DFT results

r2SCAN predicts that Zr3Ti3P2S4 (P3m1) has a volume of 16.8 Å3/atom. r2SCAN predicts that K6TiTe4 (P63mc) has a volume of 40.6 Å3/atom.